Crystal	Symmetry	Case	Functional	Result
K₄PdPtH₄ (potassium palladium platinum hydride)	Cmmm	-	PET-MAD-S 1.6 (machine-learned potential)	Hill-averaged shear modulus G_H 13.56 GPa; E_Hill 33.70 GPa; Poisson's ratio (Hill) 0.242; longitudinal wave speed c_L in a polycrystal 3.244 km s⁻¹; transverse elastic wave velocity in the polycrystal 1.892 km s⁻¹; Debye temperature Θ_D from the average sound velocity 229.3 K
CsCl-type PdAl	-	-	HSE06	calculated bandgap 0.00 eV
Al₅Ge₃ (aluminum germanide)	P1	-	PBEsol	crystal density 3.723 g cm⁻³; average distance from each atom to its closest neighbor 2.528 angstrom; lattice parameter a 4.715 angstrom; unit-cell edge length b 6.218 angstrom; c-axis length 6.226 angstrom; ⟨d_NN⟩ (Al site, 4-fold coordination) 2.613 angstrom
Mg₂As₂S₄BrCl	Cm	-	PBEsol	bulk modulus B_0 34 GPa
intermetallic PdCu₂Ag	P4/mmm	-	PBEsol	bulk modulus B_0 159 GPa
Hf₂PtNiGe₂ (hafnium platinum nickel germanide)	R3m	-	GW (G0W0@r²SCAN)	calculated smallest direct gap 1.685 eV
Lu₂Zr₂O₇ (lutetium zirconium oxide)	C2/m	-	DD-RSH-CAM	calculated bandgap 7.45 eV
intermetallic ZrGaCd₂	I4/mmm	-	HSE06	average volume per atom 20.5 Å³/atom
Gd₂BiO₂ (gadolinium bismuth oxide)	I4/mmm	-2% equibiaxial strain in (001)	CHGNet 0.3.0 (machine-learned potential)	average volume per atom 20.5 Å³/atom
Cd3HgSe2Te2	P3m1	-	PET-OMat-S (machine-learned potential)	average volume per atom 33.2 Å³/atom
Bi₃AlSe₆ (bismuth aluminum selenide)	R3m	-	PET-OMAD-S+D3(BJ) (machine-learned potential)	bulk modulus B_0 49 GPa
Nb₂WTiSi₄ (niobium tungsten titanium silicide)	Pmm2	-	PBEsol	bulk modulus B_0 179 GPa